Simulation summary

crystal, symmetry, case, theory, remark, electron affinity [eV]
Ga4Se3S, Cm, "sheet, 2 layers", HSE06@PBE, doubtful, 3.42
Hg₂SeTe (112̄0), #156, 4.5 Å thick film, DFT-PBEsol, -, 3.77